Computed values

(001) Mg2Sn2As3P surface (C2), terminated by Mg over As and, on the other side, terminated by As over Mg by r2SCAN+rVV10 => mean surface energy 0.99 J/m², mean tensile surface stress averaged over directions 1.8 N/m
(10-10) holmium oxysulfide surface (P-3m1), terminated by half a plane of S over HoO by r2SCAN meta-GGA (remark: 4f levels left out) => filled surface states above valence top 0.28 eV, tensile surface stress averaged over directions 0.0 N/m